r2SCAN on r2SCAN+rVV10 geometries predicts that an O atom (bonded to Mo, and to Hf of the surface) of intact adsorbed MoO2Cl2 on bare monoclinic HfO2(001) (coverage 0.95 per nm²) (remark: the surface is metastable, as it has a lower form; partly dissociated, with a bond stretched by over 18%; at best metastable, as a reacted form is lower; a bond of the surface opens) has a Bader charge of O (ground state) of -1.08 e, a Bader charge of O (with the core hole, counting its charge) of -0.69 e and an adsorbate's gain of Bader electrons with the core hole (which overstates the charge transfer) of 0.32.

PBEsol + Landauer transport predicts that the Σ5 (001) twist grain boundary in fluorite NiSi2 (remark: the same calculation in r2SCAN missed its lab check on pure metals' clean boundaries; a lower structure may exist) has a specific resistance of 3.49 fΩ m², a mean electron reflection probability of 65.5 % and a Landauer conductance per area of 0.1877 ×10¹⁵ S/m².

scalar-relativistic r2SCAN gives the isolated neutral As–Cd diatomic system (lowest electronic state found) an energy of the next electron configuration found above the lowest (2 Å apart) of 0.56 eV, an energy of the next electron configuration found above the lowest (2.2 Å apart) of 0.10 eV, an energy of the next electron configuration found above the lowest (2.4 Å apart) of 0.28 eV and an energy of the next electron configuration found above the lowest (2.6 Å apart) of 0.60 eV.

ωB97X-D3(BJ) gives the transition state of the gas-phase protolysis NiCp2 + N2H4 → Ni(NH2NH)Cp + CpH (singlet path) a H-C distance (forming bond) of 1.27 Å and a H-C Mayer bond order (forming bond) of 0.61.

DD-RSH-CAM predicts that Al substituting for Mo in 2H-molybdenum(IV) selenide (P6₃/mmc, hexagonal) has a distance from the Al atom to its nearest neighbour, Se (charge 0) of 2.53 Å, a displacement of the Al atom from the lattice site (charge 0) of 0.04 Å, a distance from the Al atom to its nearest neighbour, Se (charge -1) of 2.52 Å, a displacement of the Al atom from the lattice site (charge -1) of 0.04 Å, a distance from the Al atom to its nearest neighbour, Se (charge -2) of 2.49 Å and a displacement of the Al atom from the lattice site (charge -2) of 0.05 Å.

r2SCAN+rVV10 gives the reaction Si-C + H2 → Si-H + H-C of one molecule with one Si-C bond in Si₄₀O₄₀N₁₈C₁₀H₁₄ model of amorphous SiOCN with 11 at.% hydrogen (at one 1.98 Å bond picked for a low transition state, with the attacked Si bonded to 2 O, 1 N and 1 C, and the leaving C to 2 H and 2 Si at angles of 97°, 109° and 140° to the bond, at the transition state) (remark: the glass is a bond-switching model; other bonds change too) a Bader charge of the attacked Si of 3.11 e, a Bader charge of the leaving C of -1.09 e, a Bader charge of the molecule's attacking H of -0.36 e and a Bader charge of the transferred H of 0.03 e.

B3LYP-D4/C-PCM predicts that the intermediate in the aqueous oxidation of the In-As bond of In(OH)2(H2O)-AsH2 (a cluster model of InAs) by Cl2 (3 further explicit waters, etchant at 1 mol/L, multistep oxidation; at this point: with the bond whole and a new group other than water on the metal after the oxidant has split) has a In-As distance (bond to the leaving group) of 3.119 Å, a In-Cl distance (new bond) of 2.416 Å and an angle between the new bond and the bond to the leaving group of 92 degrees.

PBEsol on r2SCAN geometries gives In interstitial in hydrogenated amorphous silicon carbonitride (a-SiCN:H, 39 at.% H) (charge +2, Fermi level at mid-gap, mean over cells' lowest sites) (remark: not checked against measurements; the glass is a bond-switching model; charge or spin leaves the guest in some cells; the glass settled further in some cells) a solution energy (against bulk In) of 3.83 eV and a solution energy (against a free In atom) of 1.10 eV.

HSE06 on r2SCAN+rVV10 geometries gives perovskite CaTiO3 with 1 Zr for Ti in 8 formula units (stress-free) (remark: not checked against measurements) an energy relative to 0.875 perovskite CaTiO3 + 0.125 perovskite CaZrO3 of 37.5 meV per formula unit.

DFT-HSE06 predicts that the O-Mg pair (O_{N}–Mg_{Si}) in β-trisilicon tetranitride (P6₃/m, hexagonal) (in its lowest form at each charge) (remark: the supercell may bias an open shell's anisotropy; not checked against measurements) has a transition level above the valence band top at a hydrostatic volume change of -1.5% (+1/0) of 0.015 eV, a transition level above the valence band top at a hydrostatic volume change of +1.5% (+1/0) of 0.042 eV, a transition level above the valence band top at +2% biaxial strain in the (001) plane (+1/0) of 0.058 eV, a transition level above the valence band top at -1% strain under uniaxial stress along [100] in the most favourable orientation (+1/0) of 0.043 eV and a transition level above the valence band top at +1% strain under uniaxial stress along [100] in the most favourable orientation (+1/0) of 0.071 eV.

RPBE gives Rh_6 cluster on the bare TiN(111) surface with Ti as the outermost layer (lowest form found, unreacted with the surface) (remark: the same calculation in r2SCAN+rVV10 missed its lab check; a larger cell may hold a lower, longer shape; the program warned about an electronic state; the slab's magnetism may be an artefact) a binding energy per atom against isolated adatoms (positive if bound) of 0.05 eV and an energy to detach one atom as an isolated adatom of -0.14 eV.

DFT-PBEsol predicts that rutile TiO2 ((111) film strained 25% of the way to the lattice of SnO2, space group C2, the ideal rutile cell's axes a ≤ b, single domain at 0 K and fixed strain) (remark: the same calculation in r2SCAN+rVV10 missed its lab check; its symmetry isn't settled; undoped rutile TiO2 comes out much too soft) has a permittivity between fields of ±1 MV/cm (normal to the film) of 367, a polarization induced by 1 MV/cm (normal to the film) of 32.38 μC/cm² and an energy density stored at 1 MV/cm (normal to the film) of 10.33 J/cm³.

r2SCAN-D4//ωB97X-D3(BJ) gives the gas-phase addition reaction of WO₂Cl₂ with H₂ giving WH(O)(OH)Cl₂ (remark: not checked against measurements) a reaction enthalpy at 298 K of 44.8 kJ/mol.

CCSD(T)//ωB97X-D3(BJ) gives the gas-phase dissociation CMe4 → tBu + CH3 (parent molecule: neopentane) (remark: not checked against measurements) a bond dissociation energy at 0 K of 3.71 eV.

DFT-r2SCAN predicts that the +2 charge state of the peroxide created when holes self-trap in amorphous 2:3:1 In-Ga-Zn oxide (on atoms within a few Å of an O site at the top of the valence band, originally bonded to Ga at 1.79 Å, In at 2.06 Å) (remark: a learned potential made the glass; not checked against measurements, and a related check on crystals missed; one site in one model) has a transition level below conduction band (+2/0) of 1.26 eV and a transition level above valence band (+2/0) of 0.33 eV.

DFT-r2SCAN predicts that Cu substituting for Si in 4H-carborundum (P6₃mc, hexagonal) (on the 2b site with 4 C neighbours at a mean 1.89 Å) has a distance from the Cu atom to its nearest neighbour, C (charge 0) of 2.00 Å, a displacement of the Cu atom from the lattice site (charge 0) of 0.00 Å, a distance from the Cu atom to its nearest neighbour, C (charge -1) of 1.99 Å, a displacement of the Cu atom from the lattice site (charge -1) of 0.02 Å, a distance from the Cu atom to its nearest neighbour, C (charge -2) of 2.01 Å and a displacement of the Cu atom from the lattice site (charge -2) of 0.01 Å.

r2SCAN+rVV10 with HSE06 band edges predicts that interstitial C in rhombohedral moly disulfide (remark: a lower state may be missing; a further charge may be stable) has an only stable charge of 0.00 e.

r2SCAN on r2SCAN+rVV10 geometries predicts that a free-standing (1̄11) slab of monoclinic (P21/c) ZrO₂ with 5 cation layers (with 1 NH3 taken up on each face per 44 Å² cell) (remark: not checked against measurements; sensitive to the arrangement of H) has a magnitude of the difference between its faces' vacuum levels of 0.00 eV.

DFT-r2SCAN predicts that Mo diffusion by exchange with a vacancy in elemental rhodium (Fm3̄m, cubic) (on Rh's site, paired with a vacancy of Rh) (remark: this method missed its lab check on differences between solutes; a lower, disordered structure isn't counted) has an activation energy of diffusion with equilibrium vacancies of 3.94 eV and an activation energy of diffusion at a fixed vacancy concentration of 2.10 eV.

r2SCAN+rVV10 predicts that the etch step (*O)2Si(OH)2 + HBr(g) → (*O)2SiBr(OH) + H2O(g) (HBr replacing OH) on α-quartz SiO₂(0001) with a geminal silanol density of 9.7 × 10^14 OH/cm² (1.44 nm² cell) (remark: this method missed its lab check on barriers) has an activation barrier (from the adsorbed state) of 0.98 eV, a transition-state energy (relative to the separated reactants) of 0.70 eV, a reverse barrier (from the adsorbed products) of 0.42 eV and an overall barrier (largest rise from any state to a later one, desorption included) of 0.98 eV.

DFT-HSE06 gives the H-vacancy pair (Hᵢ–V_{Zr}) in hafnium zirconate (Pc, monoclinic) (an ordered alloy, in its lowest form at each charge) (remark: not checked against measurements) a change in formation energy at a hydrostatic volume change of -1.5% (charge -1, Fermi level at the valence band top) of 90 meV, a change in formation energy at a hydrostatic volume change of +1.5% (charge -1, Fermi level at the valence band top) of -99 meV, a change in formation energy at -2% biaxial strain in the (001) plane (charge -1, Fermi level at the valence band top) of -99 meV, a change in formation energy at +2% biaxial strain in the (001) plane (charge -1, Fermi level at the valence band top) of -58 meV, a change in formation energy at -1% strain under uniaxial stress along [100] (charge -1, Fermi level at the valence band top) of -77 meV and a change in formation energy at +1% strain under uniaxial stress along [100] (charge -1, Fermi level at the valence band top) of 63 meV.

r2SCAN+rVV10 gives a shorted capacitor of tetragonal (P4mm) KNbO3 (001) between Ir(001) electrodes (17 cation planes thick, ending in NbO2, fcc Ir strained to fit the film, abrupt single-domain model, at the interface that the polarization points toward) (remark: not checked against measurements) a distance from the film's outermost cations to the electrode's first plane of 1.98 Å, a buckling of the electrode's first plane of 0.00 Å, a Bader charge of the nearer half of the electrode of -0.23 e/nm², a mean Bader charge of the film's outermost O of -1.13 e and a greatest height of the film's O beyond its outermost cations of -0.12 Å.

scalar-relativistic r2SCAN predicts that the isolated neutral Cr–Mn diatomic system (lowest electronic state found) has a highest occupied orbital energy (1.1 Å apart) of -2.97 eV, a highest occupied orbital energy (1.2 Å apart) of -2.79 eV, a highest occupied orbital energy (1.3 Å apart) of -2.56 eV, a highest occupied orbital energy (1.4 Å apart) of -2.84 eV, a highest occupied orbital energy (1.5 Å apart) of -2.85 eV and a highest occupied orbital energy (1.6 Å apart) of -2.68 eV.

B3LYP-D4/C-PCM predicts that the first intermediate in the aqueous cleavage of the Ge-H bond of GeH3-H by OH⁻ (3 further explicit waters, etchant at 1 mol/L, associative path; at this point: adduct) has a Ge-H distance (bond to the leaving group) of 1.655 Å, a Ge-O distance (new bond) of 2.206 Å and an angle between the new bond and the bond to the leaving group of 178 degrees.

DFT-r2SCAN gives an O atom (bonded to 2 In and 1 Zn; 3.52 Å from the defect) at an O vacancy (charge +2; the missing O was bonded to 2 In, 1 Ga and 1 Zn; nearest metals Ga at 2.2 Å, Zn at 2.4 Å, In at 2.4 Å, In at 3.0 Å and Zn at 3.4 Å) in amorphous InGaZnO₄ (a-InGaZnO₄) (remark: not checked against measurements; a learned potential made the glass; without the cell's charged background, about 0.2 eV higher per unit of positive charge; with the core hole its sign may differ) an initial-state O 1s binding-energy shift (relative to its element's mean in the defect-free film) of -0.32 eV and an initial-state O 1s binding-energy shift (relative to the same atom without the defect) of 0.08 eV.

rev-vdW-DF2 with HSE06 band edges gives interstitial B in CuAu-ordered GaAlAs2 (P-4m2) (an ordered alloy, with the pure elements as reservoirs) (remark: a lower state may be missing; not checked against measurements) a formation energy with Fermi level in mid gap of 3.67 eV and a most stable charge with Fermi level in mid gap of 1 e.

r2SCAN+rVV10 predicts that a Cl atom (in Cl2HSi; bonded to Si) of reacted SiHCl3 (split into Cl2HSi (on W) and Cl (on W)) on clean W(110) (coverage 0.88 per nm²) (remark: other products may be lower) has a bond length Cl-Si of 2.06 Å and a height above the adsorbate-free surface's top heavy atom of 3.8 Å.

r2SCAN with HSE06 band edges gives Pt on Al's site in wurtzite AlN (P63mc) (in the growth that favours it most, with chemical potentials relative to the elements of -0.25 eV for Pt and -2.23 eV for Al) (remark: an unsure finite-size correction; not checked against measurements) a formation energy with Fermi level at valence band top (charge +3) of 3.04 eV and a formation energy with Fermi level at valence band top (charge -3) of 16.94 eV.

HSE06+rVV10 on r2SCAN+rVV10 geometries gives Ru adatom on a free-standing GaSe monolayer containing a single top-layer Se vacancy (where it lands from above, in a periodic sheet of 63 atoms) a highest filled level relative to the vacuum (on the atom's side) of -6.03 eV and a lowest empty level relative to the vacuum (on the atom's side) of -3.94 eV.

BEEF-vdW on rescaled rev-vdW-DF2 geometries gives Br substituting for one Ni atom at a depth of 3.3 Å in Ni/Si-terminated NiSi(010) (axes b < a < c) (remark: the same calculation in rev-vdW-DF2 missed its lab check on pure metals; metastable, as a structure with a displaced host atom lies lower) a substitution energy (Br taken from gaseous HBr minus ½ H2, Ni returned to ferromagnetic solid Ni) of 5.40 eV.

ωB97X-D3(BJ) predicts that gaseous RuCp2 (name: bis(cyclopentadienyl)ruthenium) has a Hirshfeld charge on the Ru atom of 0.30 e and a Hirshfeld charge on each cyclopentadienyl ligand of -0.15 e.

DFT-PBEsol gives ZrO₂:Ge (6.25 cat%) in the monoclinic P21/c phase (clamped to the polar phase's (111) plane at -2% biaxial strain, in its own lowest orientation, one quasi-random Zr30Ge2O64 cell) (remark: not checked against measurements; the monoclinic phase is strongly distorted) a mean static permittivity (at fixed strain) of 22.6, a static permittivity normal to the film (at fixed strain, with its long axis at about 55° to the film's normal, its twofold axis at about 55° to the film's normal and the normal within its acute angle) of 21.0, a mean optical permittivity of 5.26, a lowest principal static permittivity (at fixed strain) of 17.1, a middle principal static permittivity (at fixed strain) of 22.3 and a highest principal static permittivity (at fixed strain) of 28.2.